crystal; symmetry; case; functional; remark; result
Sb₂SeTe₂; -; 2D form, under an in-plane biaxial strain of +2.25%; DFT (PBE); doubtful; electron affinity χ 4.92 eV
TaMoC₂; P4/mmm, No. 123; uniaxial [110] strain of -1%; DFT (PBE); -; mean strain normal to the load axis 0.180 %
Na2Zn2O3; P21/c; -3.6% biaxial strain in the (100) plane; r2SCAN meta-GGA; -; d_max from Zn to its first coordination shell 2.006 Å
Mg₂Zn₂SSe₃; P3m1, No. 156; -; PET-MAD-S 1.6 (machine-learned potential); -; average volume per atom 23.7 Å³ per atom